First-principles data

Calculations on RbNaFeBr₄ (space group P2₁) with r2SCAN+U+rVV10 yield a VB1–VB2 splitting in the spin channel of the VBM of 0.38 eV.
Calculations on YSeCl (space group Pmmn) with r2SCAN+rVV10 shifted to the HSE06 gap yield a refractive index along the a axis at 589 nm of 2.24, a n (E ∥ b, λ = 589 nm) of 2.44 and a refractive index n in the crystallographic c direction at λ = 589 nm of 2.13.
Calculations on TiMnCo (space group Imma) with r2SCAN yield a cell volume per atom of 13.5 A^3/atom.
With r2SCAN, we obtain for GaGe₂Si (space group I4̄2d) a real dielectric function ε1(633 nm) of 0.63 and an ε″(633 nm) of 3.3.
Calculations on C16H18O6 (space group P-1) with r2SCAN+rVV10 yield a modulus of rigidity of 5.1 GPa, a Young's modulus of 13.7 GPa, a Poisson coefficient of 0.33, a volumetric mass density of 1.48 g cm⁻³, a K of 12.4 GPa and an elastic anisotropy (universal index) of 9.0.
With r2SCAN shifted to the HSE06 gap, we obtain for KTi₂V₃O₁₂ (space group R3̄c) an optical absorption edge at 1 μm⁻¹ (direct transitions only) of 3.81 eV, a calculated optical absorption onset relative to Eg of 0.25 eV, an optical absorption edge at 10 μm⁻¹ (direct transitions only) of 4.25 eV, a direct absorption coefficient at 589 nm of 0.00 per μm and an ideal solar conversion efficiency of a 0.5 micron thick PV cell without phonon-assisted absorption of 0.3 %.
With r2SCAN, we obtain for Ca₂AgAl₄Si₃ (space group P4̄m2) a mean Bader basin volume V_Bader of Ca of 14.6 Å³, a mean Bader basin volume V_Bader of Ag of 27.4 Å³, a mean Bader basin volume V_Bader of Al of 10.5 Å³ and a mean Bader basin volume V_Bader of Si of 32.8 Å³.
Calculations on CaHg2Cl6 (space group P-1) with HSE06 yield a calculated energy gap of 3.99 eV.
With r2SCAN, we obtain for Ba₂Pt₄Sn₃As (space group P4̄m2) an absolute value of the nuclear quadrupole coupling constant of arsenic of 71.9 MHz and a highest As NQR frequency of 36.0 MHz.
With r2SCAN, we obtain for Rh₂ZnIn (space group Fm3̄m) a bulk elastic modulus of 183 GPa.
With r2SCAN, we obtain for Ag2AuZn5 (space group I4/mmm) a ρλ product along the least favorable axis of 10.0 ×10⁻¹⁶ Ω m².
Calculations on Nb₂Fe₂BiSb (space group Pm) with r2SCAN yield a shortest Nb–Fe bond length of 2.50 Å, a shortest Fe–Sb bond length of 2.55 Å and a shortest Fe–Bi bond length of 2.59 Å.